Simulation summary

formula & symmetry & theory & C33 [GPa] & C44 [GPa] & C66 [GPa] \\
\hline
delta-aluminum oxyhydroxide & Pmn2_1 & rVV10 & 305 & 143 & 113 \\